With DD-RSH-CAM + a hydrogenic model with r2SCAN's band mass, we obtain for the I_Se defect in rhombohedral bismuth triselenide (R3̄m) (on the 6c site with 3 Bi neighbours at a mean 2.85 Å) (remark: spin-orbit coupling matters here, and is left out; this method missed its lab check) a transition level above valence band (+1/0) of 0.75 eV and a transition level below conduction band (+1/0) of 0.00 eV.
With DD-r2SCAN, we obtain for Si_C-V_C in 4H-carborundum (on the hexagonal site of C and the quasi-cubic site of C, net spin 0 μB at charge 0 and 1 μB at charge -1) a transition level above valence band (0/-1) of 2.83 eV and a transition level below conduction band (0/-1) of 0.67 eV.
With r2SCAN with HSE06 band edges, we obtain for a vanadium dopant on an aluminum site in monoclinic indium aluminum nitride InAl₇N₈ (Cm) (an ordered alloy, on the 4b site with 4 N neighbours at a mean 1.90 Å) (remark: less sure for a partly filled d or f shell; the host's gap may be too narrow; this method missed its lab check) a transition level above valence band (+2/+1) of 1.60 eV, a transition level below conduction band (+2/+1) of 2.93 eV, a transition level above valence band (+1/0) of 2.48 eV, a transition level below conduction band (+1/0) of 2.05 eV, a transition level above valence band (0/-1) of 4.41 eV and a transition level below conduction band (0/-1) of 0.12 eV.
Calculations on the P_O defect in zircon-type ZrSiO₄ with DD-RSH-CAM (remark: this method missed its lab check) yield a transition level above valence band (0/-1) of 4.95 eV and a transition level below conduction band (0/-1) of 3.05 eV.
With HSE06, we obtain for the S_O defect in α-aluminium oxide (remark: an unsure finite-size correction; the host's gap may be too narrow) a transition level above valence band (+5/+4) of 1.09 eV and a transition level below conduction band (+5/+4) of 7.03 eV.
Calculations on an extra Ti atom in amorphous HfO2 (mean over cells' lowest sites) with r²SCAN (remark: not checked against measurements; a learned potential made the glass) yield a transition level above valence band (+4/+3) of 2.77 eV.
With HSE06 + a hydrogenic model with r2SCAN's band mass, we obtain for the C_Sb defect in tetragonal Al₂SbAs (P4̄m2) (an ordered alloy) (remark: spin-orbit coupling matters here, and is left out; not checked against measurements) a transition level above valence band (0/-1) of 0.05 eV and a transition level below conduction band (0/-1) of 1.29 eV.
Calculations on Ca_Ga-V_Ga in hexagonal gallium(III) nitride (net spin 0 μB at charge 0 and 1 μB at charge -1) with r²SCAN (remark: this method missed its lab check) yield a transition level above valence band (0/-1) of 1.15 eV and a transition level below conduction band (0/-1) of 1.21 eV.
With DD-RSH-CAM, we obtain for a vanadium dopant on a zinc site in cubic Zn₄SeS₃ (P4̄3m) (an ordered alloy) (remark: less sure for a partly filled d or f shell; this method missed its lab check) a transition level above valence band (+1/0) of 1.83 eV and a transition level below conduction band (+1/0) of 1.88 eV.
With HSE06, we obtain for the Se_O defect in magnesium aluminum oxide spinel (Fd3̄m) (remark: the host's gap may be too narrow) a transition level above valence band (+4/+2) of 1.20 eV, a transition level below conduction band (+4/+2) of 5.98 eV, a transition level above valence band (+2/+1) of 1.76 eV, a transition level below conduction band (+2/+1) of 5.42 eV, a transition level above valence band (+1/0) of 2.13 eV and a transition level below conduction band (+1/0) of 5.06 eV.
Calculations on Na on Zn's site in Zn2SnO4 (P4122) (on the 4a site with 6 O neighbours at a mean 2.12 Å) with DD-RSH-CAM (remark: the carriers may be the host's own; a charge may not be stable; the host's gap may be too wide; this method missed its lab check) yield a transition level above valence band (+1/0) of 1.56 eV and a transition level below conduction band (+1/0) of 3.22 eV.
With r2SCAN+rVV10 with HSE06 band edges + a hydrogenic model with r2SCAN's band mass, we obtain for the Se_As defect in cubic indium aluminum arsenide In₃AlAs₄ (P4̄3m) (an ordered alloy) (remark: spin-orbit coupling matters here, and is left out; this method missed its lab check) a transition level above valence band (+1/0) of 1.03 eV and a transition level below conduction band (+1/0) of 0.00 eV.
Calculations on the Rh_Al defect in tetragonal gallium aluminum antimonide GaAlSb₂ (P4̄m2) (an ordered alloy) with DD-RSH-CAM (remark: spin-orbit coupling matters here, and is left out; less sure for a partly filled d or f shell; a lower state may be missing) yield a transition level above valence band (+1/0) of 0.25 eV, a transition level below conduction band (+1/0) of 0.91 eV, a transition level above valence band (0/-1) of 0.51 eV and a transition level below conduction band (0/-1) of 0.65 eV.
Calculations on Bi on Zn's site in MgZn7Se8 (F-43m) (an ordered alloy, on the 4b site with 4 Se neighbours at a mean 2.47 Å) with HSE06 (remark: spin-orbit coupling matters here, and is left out; the host's gap may be too narrow) yield a transition level above valence band (+1/0) of 2.12 eV and a transition level below conduction band (+1/0) of 0.37 eV.
With G0W0 from r2SCAN + r2SCAN relaxation energies, we obtain for the Se_F defect in rutile magnesium difluoride (P4₂/mnm) (remark: the host's gap may be too narrow; not converged with the cell's size; not checked against measurements) a transition level above valence band (0/-1) of 7.82 eV.
Calculations on B_Si-Ge_Si in low quartz (silicon dioxide) (net spin 2 μB at charge +1 and 1 μB at charge 0, in a metastable form at charge 0) with r²SCAN (remark: one charge would lose its carrier to a band; this method missed its lab check) yield a transition level above valence band (+1/0) of -0.17 eV and a transition level below conduction band (+1/0) of 6.78 eV.